RPBE on r2SCAN geometries predicts that solute Cu atoms in RuAl (space group Pm-3m) (chemical-potential range limited by precipitation of the pure elements or by vacancies forming spontaneously, without other compounds as competing phases) (remark: the same calculation in r2SCAN missed its lab check; this route is in doubt) has an equilibrium activation energy for diffusion by the Ru vacancy mechanism, relative to its most stable site (Ru-rich limit) of 3.65 eV, an equilibrium activation energy for diffusion by the Al vacancy mechanism, relative to its most stable site (Ru-rich limit) of 5.79 eV, an equilibrium activation energy for diffusion by the Ru vacancy mechanism, relative to its most stable site (Al-rich limit) of 2.39 eV and an equilibrium activation energy for diffusion by the Al vacancy mechanism, relative to its most stable site (Al-rich limit) of 9.59 eV.